First-principles data

orthorhombic K$_{2}$PO$_{3}$F (space group No. 62) | r2SCAN meta-GGA | D$_{calc}$: 2.59 g/cm³ | energy relative to competing phases: -17 meV atom⁻¹ | cohesive energy (E$_{coh}$): 4.68 eV/atom
Mg5SeS4 (space group I4/mmm) | r2SCAN+rVV10 | D$_{calc}$: 3.02 g/cm³ | energy relative to competing phases: 11 meV atom⁻¹ | cohesive energy (E$_{coh}$): 4.05 eV/atom
rhombohedral BiYCa$_{2}$O$_{6}$ (space group No. 146) | r2SCAN meta-GGA | D$_{calc}$: 5.52 g/cm³ | energy relative to competing phases: 0 meV atom⁻¹ | cohesive energy (E$_{coh}$): 5.42 eV/atom
NbVSi4 (space group P2) | r2SCAN meta-GGA | D$_{calc}$: 5.21 g/cm³ | energy relative to competing phases: 30 meV atom⁻¹ | cohesive energy (E$_{coh}$): 5.43 eV/atom | density of states at the Fermi level: 0.44 per eV per atom
hauerite (MnS2) (space group Pa-3) | r2SCAN meta-GGA | D$_{calc}$: 3.56 g/cm³ | energy relative to competing phases: 64 meV atom⁻¹ | cohesive energy (E$_{coh}$): 3.76 eV/atom [measured: density 3.463 g/cm³ (specific gravity relative to water)]
monoclinic Ca$_{5}$P$_{8}$ (space group No. 12) | r2SCAN+rVV10 | D$_{calc}$: 2.57 g/cm³ | energy relative to competing phases: -42 meV atom⁻¹ | cohesive energy (E$_{coh}$): 4.12 eV/atom
rhombohedral FeInB$_{2}$O$_{6}$ (space group No. 148) | r2SCAN+U | D$_{calc}$: 4.91 g/cm³ | energy relative to competing phases: 3 meV atom⁻¹
monoclinic Ni$_{2}$GdB$_{2}$ (space group No. 15) | r2SCAN meta-GGA | D$_{calc}$: 8.06 g/cm³ | energy relative to competing phases: -30 meV atom⁻¹ | cohesive energy (E$_{coh}$): 5.69 eV/atom | density of states at the Fermi level: 0.43 per eV per atom
cubic PdSbTe (space group No. 198) | r2SCAN meta-GGA | D$_{calc}$: 8.18 g/cm³ | energy relative to competing phases: -34 meV atom⁻¹ | cohesive energy (E$_{coh}$): 3.35 eV/atom | density of states at the Fermi level: 0.44 per eV per atom
NaWO3 (space group Pm-3m) | r2SCAN meta-GGA | D$_{calc}$: 7.27 g/cm³ | energy relative to competing phases: 4 meV atom⁻¹ | cohesive energy (E$_{coh}$): 5.80 eV/atom | density of states at the Fermi level: 0.19 per eV per atom
orthorhombic W$_{2}$MgO$_{6}$ (space group No. 31) | r2SCAN+U | D$_{calc}$: 7.78 g/cm³ | energy relative to competing phases: 133 meV atom⁻¹
Ca2SnSe4 (space group Cmmm) | r2SCAN+rVV10 | D$_{calc}$: 4.33 g/cm³ | energy relative to competing phases: 50 meV atom⁻¹ | cohesive energy (E$_{coh}$): 4.14 eV/atom
Gd2S3-type Sc$_{2}$O$_{3}$ | r2SCAN meta-GGA | D$_{calc}$: 4.44 g/cm³ | energy relative to competing phases: 151 meV atom⁻¹ | cohesive energy (E$_{coh}$): 7.02 eV/atom [measured: Sc2O3 (Ia-3): density 3.864 g/cm³ (powder, given as specific gravity), cohesive energy 7.07 eV per atom (heats of formation)]
Lu2O3 (space group Ia-3) | r2SCAN meta-GGA | D$_{calc}$: 9.51 g/cm³ | energy relative to competing phases: -601 meV atom⁻¹ | cohesive energy (E$_{coh}$): 7.30 eV/atom [measured: density 9.41 g/cm³ (cubic, 298 K)]
SrCaAl4O8 (space group P21) | r2SCAN meta-GGA | D$_{calc}$: 3.29 g/cm³ | energy relative to competing phases: 9 meV atom⁻¹ | cohesive energy (E$_{coh}$): 6.24 eV/atom
orthorhombic Mo$_{2}$C | r2SCAN meta-GGA | D$_{calc}$: 9.09 g/cm³ | energy relative to competing phases: -27 meV atom⁻¹ | cohesive energy (E$_{coh}$): 6.42 eV/atom | density of states at the Fermi level: 0.52 per eV per atom [measured: density 9.18 g/cm³ (orthorhombic, 298 K); Mo2C (β, hexagonal, P63/mmc): cohesive energy 7.18 eV per atom (atomization energy from thermochemical data at 298 K)]
YInSe3 (space group R3m) | r2SCAN+rVV10 | D$_{calc}$: 5.12 g/cm³ | energy relative to competing phases: 26 meV atom⁻¹ | cohesive energy (E$_{coh}$): 4.43 eV/atom
Si2BP (space group Cc) | r2SCAN+rVV10 | D$_{calc}$: 2.66 g/cm³ | energy relative to competing phases: 118 meV atom⁻¹ | cohesive energy (E$_{coh}$): 5.00 eV/atom
orthorhombic FeSbO$_{3}$ (space group No. 62) | r2SCAN+U | D$_{calc}$: 6.36 g/cm³ | energy relative to competing phases: 184 meV atom⁻¹
orthorhombic Co$_{4}$Hf$_{3}$Ge$_{2}$Si$_{2}$ (space group No. 71) | r2SCAN meta-GGA | D$_{calc}$: 10.41 g/cm³ | energy relative to competing phases: -12 meV atom⁻¹ | cohesive energy (E$_{coh}$): 5.68 eV/atom | density of states at the Fermi level: 0.40 per eV per atom
zinc-blende CdS (space group F-43m) | r2SCAN meta-GGA | D$_{calc}$: 4.72 g/cm³ | energy relative to competing phases: -414 meV atom⁻¹ | cohesive energy (E$_{coh}$): 2.82 eV/atom [measured: density 4.82 g/cm³ (cubic); CdS (P63mc): cohesive energy 2.84 eV per atom (heats of formation)]
rhombohedral Sb$_{2}$TeI (space group No. 166) | r2SCAN+rVV10 | D$_{calc}$: 5.87 g/cm³ | energy relative to competing phases: 17 meV atom⁻¹ | cohesive energy (E$_{coh}$): 2.57 eV/atom | density of states at the Fermi level: 0.00 per eV per atom
orthorhombic ZnTb$_{4}$Si$_{3}$ (space group No. 25) | r2SCAN meta-GGA | D$_{calc}$: 7.26 g/cm³ | energy relative to competing phases: 9 meV atom⁻¹ | density of states at the Fermi level: 0.48 per eV per atom
monoclinic Al$_{7}$Co$_{2}$Fe$_{2}$ (space group No. 12) | r2SCAN meta-GGA | D$_{calc}$: 4.77 g/cm³ | energy relative to competing phases: 53 meV atom⁻¹ | cohesive energy (E$_{coh}$): 4.29 eV/atom | density of states at the Fermi level: 0.20 per eV per atom
cubic Y$_{4}$Si$_{3}$ (space group No. 220) | r2SCAN meta-GGA | D$_{calc}$: 4.30 g/cm³ | energy relative to competing phases: 6 meV atom⁻¹ | cohesive energy (E$_{coh}$): 5.18 eV/atom | density of states at the Fermi level: 0.07 per eV per atom
orthorhombic Sc$_{3}$S (space group No. 63) | r2SCAN meta-GGA | D$_{calc}$: 3.47 g/cm³ | energy relative to competing phases: 71 meV atom⁻¹ | cohesive energy (E$_{coh}$): 4.75 eV/atom | density of states at the Fermi level: 0.71 per eV per atom
trigonal HfRb$_{2}$F$_{6}$ (space group No. 164) | r2SCAN meta-GGA | D$_{calc}$: 4.99 g/cm³ | energy relative to competing phases: -20 meV atom⁻¹ | cohesive energy (E$_{coh}$): 5.16 eV/atom
chalcopyrite GaCuTe$_{2}$ | r2SCAN meta-GGA | D$_{calc}$: 5.91 g/cm³ | energy relative to competing phases: -36 meV atom⁻¹ | cohesive energy (E$_{coh}$): 3.16 eV/atom [measured: density 5.99 g/cm³ (chalcopyrite), cohesive energy 3.239 eV per atom (heat of atomization)]
ZrCoGe2 (space group Pbam) | r2SCAN meta-GGA | D$_{calc}$: 7.94 g/cm³ | energy relative to competing phases: 17 meV atom⁻¹ | cohesive energy (E$_{coh}$): 5.05 eV/atom | density of states at the Fermi level: 0.46 per eV per atom
Cd2MnTe3 (space group I-4m2) | r2SCAN+rVV10 | D$_{calc}$: 5.51 g/cm³ | energy relative to competing phases: 10 meV atom⁻¹ | cohesive energy (E$_{coh}$): 2.80 eV/atom
monoclinic Ti$_{8}$Pb$_{8}$O$_{23}$ (space group No. 6) | r2SCAN+U | D$_{calc}$: 7.68 g/cm³ | energy relative to competing phases: 69 meV atom⁻¹
hexagonal Co$_{19}$Pr$_{5}$B$_{6}$ (space group No. 191) | r2SCAN meta-GGA | D$_{calc}$: 8.30 g/cm³ | energy relative to competing phases: 90 meV atom⁻¹ | density of states at the Fermi level: 0.54 per eV per atom